Compound, Symmetry, System, Method, Remark, Result
Sn4PbSe5, I4/mmm, -, DFT-LDA, doubtful: it includes the strain energy of another functional's geometry, formation enthalpy -0.5 eV per atom
CaBaF4, R-3m, -, HSE06@PBE, -, calculated E_gap 8.4 eV
Sn2Ag2Sr(100), I4/mmm, 6.9 Å film, vdW-DF2, -, work function φ 3.8 eV
NbTi2N3(110), I4/mmm, 6.4 Å film, GGA-PBEsol, -, surface energy σ 1.5 J m-2